Simulation summary

HSE06 gives fergusonite TaYO$_4$ (C2/c, #15) (uniaxial ε_[100] = +3%, ε$_⊥$ = 0) a mean distance to the nearest neighbour of 1.966 Å, a shortest distance from O to its first shell of neighbours of 1.863 Å and a longest distance from O to its first shell of neighbours of 1.931 Å. HSE06 gives Na$_2$CsAs (R$\bar{3}$m, #166) a theoretical smallest direct gap of 0.640 eV.